DFT results

| compound | symmetry | theory | result |
|---|---|---|---|
| RhRuZn2 | Fm-3m | DFT-PBE | net spin moment 0.23 μB/atom |
| Ti-V-Co compound TiVCo2 | Pmm2 | DFT-PBE | computed E_gap 0.00 eV |